Computed values

Compound, Space group, Theory, Bulk modulus [GPa]
cubic Rb3TeF, "Pm-3m, no. 221", r2SCAN+rVV10, 22
tetragonal LaYV2O8, "I-4m2, no. 119", r²SCAN, 125
orthorhombic HfRuSi, "Ima2, no. 46", r²SCAN, 215
monoclinic BaCa5As4, "C2/m, no. 12", r2SCAN+rVV10, 32
orthorhombic Ba3CuSb2O9, "Cmc21, no. 36", r²SCAN, 120
trigonal HfTi3Mn8, "P3m1, no. 156", r²SCAN, 88
tetragonal Hf2RuPdSb2, "I-42d, no. 122", r²SCAN, 146
Ba3AsS, P21/m, r2SCAN+rVV10, 31
monoclinic C8H7KO2Se, "P21/c, no. 14", r2SCAN+rVV10, 14
CaGeS2, Pmc21, r²SCAN, 46
trigonal SrPtSeO6, "P312, no. 149", r²SCAN, 117
cubic MgBe13, "Fm-3c, no. 226", r²SCAN, 102
orthorhombic LaFeZr2N4, "Cmcm, no. 63", r²SCAN, 197
Sr2PtCu3, Pmm2, r²SCAN, 60
Y4PtAuSe2, P2/m, r2SCAN+rVV10, 81
trigonal TaMoGaC, "P-3m1, no. 164", r²SCAN, 208